Computed values

ordered Mg₀.₅Zn₀.₅O (space group No. 166) by DFT (PBE) → effective mass of electrons 0.27 m₀
KLiSbNbO6 (space group R3) by DFT (PBE) → effective mass of electrons 0.49 m₀
Zr2PtNiSn2 (space group R3m) by AM05 → effective mass of electrons 0.86 m₀
CsNbO₃ (cesium niobate) (space group No. 38) by AM05 → effective mass of electrons 1.44 m₀